We ran r²SCAN on Zr3WFe8 (R3m) and found that its N(EF) including spin-orbit coupling is 0.65 per eV per atom and its cohesive energy per atom with spin-orbit coupling (SOC) is 5.17 eV/atom.
We ran r²SCAN on orthorhombic Ti₃CuGa₂ (Cmmm, #65) and found that its Ti-3d N(EF) per eV per Ti atom is 0.65, its Cu-3d N(EF) per eV per Cu atom is 0.11, its Ga-4s N(EF) per eV per Ga atom is 0.006 and its Ga-4p N(EF) per eV per Ga atom is 0.20.
When La3Rh7Au2 (R-3m) is calculated with r²SCAN, the interband contribution to ε2 at 3 eV is 17 and the interband contribution to ε2 at 5 eV is 8.4.
We ran r2SCAN+U+rVV10 on Cs2NaCrBr6 (P-3m1) and found that its Na quadrupolar coupling magnitude is 0.816 MHz, its highest Na NQR frequency is 0.408 MHz, its chromium electric field gradient (Vzz) is 0.079 ×10²¹ V/m², its Cr quadrupolar asymmetry parameter ηQ is 0.08, its Cr quadrupolar coupling magnitude is 0.288 MHz and its highest Cr NQR frequency is 0.144 MHz.
We ran r²SCAN on cubic FeSn₃Se (Pm-3m, #221) and found that its energy offset between the first and second valence bands is 0.00 eV.
We ran r²SCAN on La3NiAlS7 (P63) and found that its separation of the two highest valence bands in the VBM spin channel is 0.00 eV.
We ran r2SCAN+rVV10 on triclinic C₁₁H₁₄N₄O₇ (P-1, #2) and found that its dNN(H–N) is 1.02 Å, its dNN(C–H) is 1.08 Å, its dNN(O–N) is 1.22 Å, its dNN(C–O) is 1.24 Å and its nearest-neighbour spacing d(C–C) is 1.37 Å.
We ran r2SCAN+U on rhombohedral BaNiCo₃O₈ (R-3m, #166) and found that its formation energy from the elements is -1.38 eV/atom.
We ran r²SCAN on BaTcH9 (P63/mmc) and found that its mean Ba Bader volume is 26.2 Å³, its mean Tc Bader volume is 12.8 Å³ and its mean H Bader volume is 8.3 Å³.
When orthorhombic MoNiIr₂ (Pmmn, #59) is calculated with r²SCAN, the N(EF) including spin-orbit coupling is 0.63 per eV per atom.
We ran r2SCAN+U on Cu2Mn3Ti(PO4)6 (P1) and found that its effective valence band density of states (300 K) is 3.4e+20 cm⁻³, its separation of the two highest valence bands in the VBM spin channel is 0.08 eV and its energy spacing ΔE between the α- and β-spin valence-band tops is 0.63 eV.
We ran r²SCAN on hexagonal Sc₂Sn (P6₃/mmc, #194) and found that its ħω_p (intraband, unscreened) is 2.57 eV, its minimum unscreened plasma energy over polarizations is 2.34 eV, its lowest bulk plasmon energy is 14.46 eV, its solar absorptance of an opaque sample is 51 %, its VLT (10 nm film) is 24 % and its width of the hyperbolic frequency range is 0.00 eV.